Computed values

r2SCAN on r2SCAN+rVV10 geometries gives a surface O atom (bonded to H and 2 Hf, and to Hf of the adsorbate; 0.3 Å above the adsorbate-free surface's top heavy atom) beside reacted Hf(NMe2)4 (turned into C8H25HfN4 (with H from the slab, on Hf and O)) on hydroxylated (001) face of monoclinic-phase HfO2 bearing 7.6 bridging OH groups per square nanometer (coverage = 0.95/nm2) (remark: other products may be lower) a Bader charge of O (ground state) of -1.34 e and a Bader charge of O (with the core hole, counting its charge) of -0.94 e. RPBE//r2SCAN+rVV10 gives the reaction H2O(g) → OH* + H* (dissociative adsorption) at neighbouring atoms of two dimers in one row (bare Ge and bare Ge) on bare germanium (001) wafer surface, 2×1 reconstructed (surface cell area 2.56 nm²) (remark: not checked against measurements) an adsorption energy before reaction (negative if bound) of -0.19 eV and a reaction energy (from the separated reactants to the product) of -0.43 eV. r2SCAN+rVV10 on rescaled r2SCAN geometries predicts that vacancy-trapped bromine in cubic iridium (space group Fm-3m) (Br coordinated by 12 Ir, vacancy formation energy included, Br referenced to gas-phase Br2) (remark: not checked against measurements) has a solution energy (without zero-point energy) of 4.69 eV and a solution energy (with zero-point energy from r2SCAN) of 4.70 eV. r2SCAN+rVV10 with PBEsol's Born charges and ε∞ predicts that a perovskite cell of 8 SrTiO3 units with 4 of its strontium atoms replaced by barium (one quasi-random cell, (001) film clamped to the lattice of SrRuO3, space group P42mc, pseudocubic axes a ≤ b, single domain at 0 K and fixed strain) (remark: this method missed its lab check; for one orientation of the dopants; the cell is polar, so this may be a frozen ferroelectric's response; r2SCAN+rVV10 missed a lab check of how strain shifts anatase's soft mode; omits the quantum motion that keeps real SrTiO3 non-polar) has a polarization induced by 1 MV/cm (normal to the film, in the softer sense) of 3.55 μC/cm² and an energy density stored at 1 MV/cm (normal to the film, in the softer sense) of 1.85 J/cm³.